Simulation summary

At the PBEsol level, Co2NiCu3Sn6 (R-3, No. 148) shows a lowest optical phonon at the zone centre (negative if imaginary) of 82.46 cm⁻¹.
According to HSE06, SiGe4C (P3m1) has a lowest optical phonon at the zone centre (negative if imaginary) of 68.90 cm⁻¹.
According to r2SCAN, MgSc2GeO6 (P-3m1) (+1.6% biaxial strain in the (0001) plane) has a lowest optical phonon at the zone centre (negative if imaginary) of 65.79 cm⁻¹.
At the HISS level, Be4Te3Se (Amm2, No. 38) shows a lowest optical phonon at the zone centre (negative if imaginary) of 31.31 cm⁻¹.